Simulation summary

Crystal, Symmetry, Case, Theory, Remark, Result
magnesium monoxide, "Fm3̄m, #225", "Li_{Mg}, charge 0, spin 1/2, about C4v symmetry, nucleus: O with 5 Mg at 2.06 to 2.09 Å and 1 Li at 2.15 Å, 3.0 Å from the atom with the most spin, mean of 4 alike", HSE, "HSE06, which gave the structure, may spread the hole too far", isotropic ¹⁷O hyperfine coupling a -3.20 MHz; axial ¹⁷O hyperfine coupling b (A∥ = a + 2b) -7.01 MHz; quadrupole coupling eQVzz/h of ¹⁷O -0.84 MHz; field-gradient asymmetry η 0.26; net spin on the atom (in its Voronoi cell) 0.041 electrons; net s spin on the atom (in its PAW sphere) 0.001 electrons
zirconium(IV) silicate, "I4₁/amd, #141", "v_{O}–v_{O} complex, charge -1, spin 1/2, about C2 symmetry, nucleus: O with 1 Si at 1.68 Å and 2 Zr at 2.16 to 2.21 Å, 4.41 Å from the atom with the most spin, mean of 2 alike", r²SCAN on HSE06 geometries, this charge is never the stable one; in a test radical the isotropic part was over 25% off the all-electron value, isotropic ¹⁷O hyperfine coupling a 2.54 MHz; axial ¹⁷O hyperfine coupling b (A∥ = a + 2b) 0.35 MHz